| formula | theory | remark | result |
|---|---|---|---|
| SiO2-CaO glass (43 mol% CaO, balance SiO2) | r²SCAN with HSE06's shift | a learned potential made the glass | calculated optical band gap (Tauc) 6.26 eV; n(633 nm) 1.605 |
| Te36As34Ge30 glass | r²SCAN with HSE06's shift | a learned potential made the glass; this method failed a lab check: Tauc gap, between like materials | calculated optical band gap (Tauc) 0.656 eV |
| Al2O3-La2O3-TiO2 glass (19.8 mol% TiO2 and 14.4 mol% La2O3, balance Al2O3) | r²SCAN with HSE06's shift | a learned potential made the glass | calculated optical band gap (Tauc) 4.31 eV; n(633 nm) 1.827 |
| amorphous Ge37As15Sb13Te35 | r²SCAN with HSE06's shift | a learned potential made the glass; this method failed a lab check: Tauc gap, between like materials | calculated optical band gap (Tauc) 0.441 eV |
| amorphous Ta87Sc13 oxide | r²SCAN with HSE06's shift | a learned potential made the glass | calculated optical band gap (Tauc) 4.71 eV; n(633 nm) 2.066 |
| amorphous Y81Al19 oxide | r²SCAN with HSE06's shift | a learned potential made the glass | calculated optical band gap (Tauc) 5.47 eV; n(633 nm) 1.939 |
| amorphous Sn64In17Si10W9 oxide | r²SCAN with HSE06's shift | a learned potential made the glass | calculated optical band gap (Tauc) 3.06 eV; n(633 nm) 2.025 |
| HfO2-ZrO2-Y2O3-SiO2 glass (28.4 mol% ZrO2, 9.5 mol% SiO2 and 5.3 mol% Y2O3, balance HfO2) | r²SCAN with HSE06's shift | a learned potential made the glass | calculated optical band gap (Tauc) 5.30 eV; n(633 nm) 2.066 |
| Y2O3-doped SiO2 glass (17.6 mol% Y2O3) | r²SCAN with HSE06's shift | a learned potential made the glass | calculated optical band gap (Tauc) 6.69 eV; n(633 nm) 1.635 |
| amorphous As25S75 | r²SCAN with HSE06's shift | a learned potential made the glass; this method failed a lab check: Tauc gap, between like materials | calculated optical band gap (Tauc) 2.22 eV |
| amorphous B45Si30Zr25 oxide | r²SCAN with HSE06's shift | a learned potential made the glass | calculated optical band gap (Tauc) 5.67 eV; n(633 nm) 1.659 |
| amorphous As41Se46S13 | r²SCAN with HSE06's shift | a learned potential made the glass; this method failed a lab check: Tauc gap, between like materials | calculated optical band gap (Tauc) 1.70 eV |